Calculated properties

According to transition-state theory on ωB97M-V//r²SCAN+rVV10, acetone adsorbed on amorphous HfO$_2$ surface with an OH density of 6.7 nm⁻² (1.19 nm² cell) (remark: not checked against measurements; one patch of a glass that a learned potential made) has a Arrhenius activation energy of molecular desorption (250 °C) of 1.00 eV, a log10 of the rate constant of molecular desorption in s⁻¹ (150 °C) of 5.3, a log10 of the rate constant of molecular desorption in s⁻¹ (250 °C) of 7.6, a log10 of the rate constant of molecular desorption in s⁻¹ (350 °C) of 9.1 and a log10 of the rate constant of molecular desorption in s⁻¹ (450 °C) of 10.2.
At the transition-state theory on r²SCAN+rVV10 level, the reaction Ru(cymene)(chd) → Ru(cymene)* + chd* (Ru(cymene)(chd) = (1,3-cyclohexadiene)(p-cymene)ruthenium) at a full inhibitor layer of acetic acid (bound by AcOH → C2H3O2* + ½ H2; 5.6 per nm²), less one molecule per cell, on TiN(100) (clean surface) (1.78 nm² cell, gas at 10 Pa) (remark: not checked against measurements; from a constrained structure, not a true saddle; with estimated vibrations) shows a log10 of the prefactor of the reaction from the adsorbed state in s⁻¹ (250 °C) of 12.6 and a log10 of the rate constant of the reaction from the adsorbed state in s⁻¹ (250 °C) of -38.8.